DFT results

optB88-vdW run on ditantalum silicide (Ta2Si) (space group I4/mcm, tetragonal), Hf replacing Ta, 1 in 16 finished: average DOS within approximately ±0.4 eV of the Fermi level = 0.592 states/eV per atom
DFT (PBEsol) run on CeMnSi (space group P4/nmm, tetragonal), Ge replacing Si, 1 in 8 finished: average DOS within approximately ±0.4 eV of the Fermi level = 1.998 states/eV per atom
rev-vdW-DF2 run on Ti3Te2Se (space group C2/m) (remark: doubtful: it relaxed to a cell whose proportions differ from the given one's by over 8%) finished: average DOS within approximately ±0.4 eV of the Fermi level = 0.781 states/eV per atom, ΔH_mix relative to TiTe (P4/nmm) and TiSe (P4/nmm) = 9.370 meV per atom
DFT (PBEsol) run on Ti2Co3Sn2 (space group R3m, rhombohedral), Al replacing Co (site 2 of 3), 1 in 12 finished: average DOS within approximately ±0.4 eV of the Fermi level = 0.543 states/eV per atom, spin polarization near the Fermi level = 16.47 %, net μ_spin per cell = 7.035 Bohr magnetons, maximum site-projected spin moment = 1.066 Bohr magnetons
DFT (PBEsol) run on TaNb2N3 (space group Imm2, orthorhombic), neutral vacancy on the Ta sublattice, 24-atom cell finished: average DOS within approximately ±0.4 eV of the Fermi level = 0.291 states/eV per atom
hybrid DFT (HSE06) run on Ti2Hf2MoC5 (space group R-3m, rhombohedral), Sc replacing Hf, 1 in 8 finished: average DOS within approximately ±0.4 eV of the Fermi level = 0.158 states/eV per atom
DFT (r2SCAN) run on Zr3Fe (space group P4/mmm, tetragonal), Zn replacing Fe, 1 in 8 finished: average DOS within approximately ±0.4 eV of the Fermi level = 1.073 states/eV per atom, spin polarization near the Fermi level = -11.61 %, maximum site-projected spin moment = 1.794 Bohr magnetons
DFT (r2SCAN) run on LaRuSn (space group C2/m, monoclinic), neutral vacancy on the Ru sublattice, 36-atom cell finished: average DOS within approximately ±0.4 eV of the Fermi level = 0.476 states/eV per atom
rev-vdW-DF2 run on ordered W0.5Mo0.5Si (space group P4mm, tetragonal), neutral Mo on the W site, 32-atom cell finished: average DOS within approximately ±0.4 eV of the Fermi level = 0.336 states/eV per atom
DFT-LDA run on Mo3VS5Se3 (space group Pm, monoclinic), neutral vanadium on the Se site (site 2 of 3), 24-atom cell finished: average DOS within approximately ±0.4 eV of the Fermi level = 0.273 states/eV per atom, net μ_spin per cell = 0.000 Bohr magnetons, maximum site-projected spin moment = 0.000 Bohr magnetons
DFT (PBEsol) run on Sc4Ir7Ge6 (space group Im-3m, cubic) finished: average DOS within approximately ±0.4 eV of the Fermi level = 0.408 states/eV per atom
GFN1-xTB (tight binding) run on Si7C3 (space group I-4m2, tetragonal), neutral vacancy on the Si sublattice (site 3 of 4), 50-atom cell finished: average DOS within approximately ±0.4 eV of the Fermi level = 0.047 states/eV per atom